{"compound": "Sr2SbI", "space_group": "R-3m", "method": "r2SCAN", "Debye temperature derived from elastic moduli [K]": 176.0}
{"compound": "WTi₂VO₈", "space_group": "P2/m, No. 10", "method": "PBEsol", "atomic volume [Å^3/atom]": 10.5}
{"compound": "octafluoronaphthalene (C₁₀F₈)", "system": "+2.4% uniaxial strain along [010]", "method": "HISS", "calculated E_g [eV]": 4.31}
{"compound": "Ag₂GeTe₃", "space_group": "Cmc2₁, No. 36", "method": "SevenNet-0 (machine-learned potential)", "bulk modulus K [GPa]": 36}
{"compound": "Ge₃SSe₃Te₂", "space_group": "P3m1, No. 156", "system": "-3.6% biaxial strain in the (0001) plane, other dimensions held", "method": "mBEEF", "density of states within about 0.2 eV of the Fermi energy [states/eV per atom]": 0.460}
{"compound": "Ni₅InAs", "space_group": "P4/mmm, No. 123", "method": "PBEsol", "ΔH_f [eV per atom]": -0.18}
{"compound": "ZnPbO₃", "space_group": "R32, No. 155", "method": "SevenNet-l3i5 (machine-learned potential)", "Voigt–Reuss–Hill shear modulus [GPa]": 41.93, "Young's modulus (Voigt–Reuss–Hill average) [GPa]": 113.2, "elastic stiffness c11 [GPa]": 206.0, "elastic stiffness c12 [GPa]": 113.7, "elastic stiffness c13 [GPa]": 83.84, "elastic stiffness c33 [GPa]": 172.2}
{"compound": "HfNb₃O₈", "space_group": "R3̄m, No. 166", "system": "+1% biaxial strain in the (0001) plane", "method": "HSE06", "density of states within about 0.4 eV of the Fermi energy [states/eV per atom]": 0.422}
{"compound": "Sb₃P₅O₁₄", "space_group": "P1̄, No. 2", "method": "PBEsol", "remark": "doubtful", "average electron effective mass [m_e]": 2.87}
{"compound": "Pb₂Al₂O₅", "space_group": "Immm, No. 71", "method": "DD-r2SCANH", "calculated E_g [eV]": 4.03}
{"compound": "calcium tetraborate", "space_group": "Cmcm, No. 63", "system": "+3.6% biaxial strain in the (001) plane, other dimensions held", "method": "PBEsol", "calculated E_g [eV]": 6.22}
{"compound": "Ti₄Ru₆Bi₂SbAs", "space_group": "Cm, No. 8", "method": "B3LYP", "calculated E_g (direct) [eV]": 1.258}
{"compound": "C₂Si₃", "space_group": "Imma, No. 74", "method": "MEAM (force field)", "remark": "doubtful: it relaxed to a cell whose proportions differ from the given one's by over 8%", "atomic volume [Å^3/atom]": 12.7}
{"compound": "IrS2", "space_group": "Pa-3", "method": "PET-MAD-S 1.6 (machine-learned potential)", "polycrystalline P-wave velocity [km s⁻¹]": 5.357, "isotropic aggregate V_S [km s⁻¹]": 3.086, "Debye temperature derived from elastic moduli [K]": 408.0}
{"compound": "Hg2Ge2As3P", "space_group": "C2", "method": "MACE-MPA-0 (machine-learned potential)", "ΔH_f [eV per atom]": 0.05}
{"compound": "Ba₄Zn₆TlInSn₈", "space_group": "I4̄2m, No. 121", "method": "HSE03", "atomic volume [Å^3/atom]": 27.4}
{"compound": "MgBe₄SSe₄", "space_group": "R3m, No. 160", "system": "+1% biaxial strain in the (10-10) plane", "method": "PBEsol", "hole effective mass (harmonic mean over directions) [m_e]": 0.582, "strain energy E_s [meV per atom]": 1.660, "avg. in-plane stress (+ = tension) [GPa]": 1.522}
{"compound": "W₄Cr₉", "space_group": "R3̄m, No. 166", "system": "-2.4% biaxial strain in the (0001) plane, other dimensions held", "method": "rVV10", "calculated E_g [eV]": 0.00}
{"compound": "Mn₅C₃", "space_group": "I4/mcm, No. 140", "system": "on the lattice of Mn5B3", "method": "PBEsol", "remark": "doubtful: a control may not isolate what it is meant to, or may not be quite as described", "bulk modulus K [GPa]": 115}
{"compound": "MgZnSe2", "space_group": "I-42d", "method": "LDA", "calculated E_g [eV]": 1.90}
{"compound": "Mg₂Cd₂S₂TeSe", "space_group": "Pm, No. 6", "method": "HSE06+BSE", "median energy of optical transitions [eV]": 5.083}
{"compound": "Al3NiRh", "space_group": "P3m1", "method": "PBEsol", "atomic volume [Å^3/atom]": 14.4}
{"compound": "InGa₃N₄", "space_group": "R3m, No. 160", "method": "r2SCAN", "bulk modulus K [GPa]": 175}
{"compound": "Re₃PtS₄Te₄", "space_group": "R3m, No. 160", "method": "MACE-MPA-0 (machine-learned potential)", "ΔH_f [eV per atom]": -0.32}